Simulation summary

## Li2IBr (I-42d)
DFT-LDA results
mean clamped-ion dielectric constant: 3.066
mean long-wavelength refractive index: 1.751
birefringence n_∥ − n_⊥ relative to the optic axis: 0.003

## Al4CdAs4S (R3m)
DFT-LDA results
mean clamped-ion dielectric constant: 8.991
mean long-wavelength refractive index: 2.998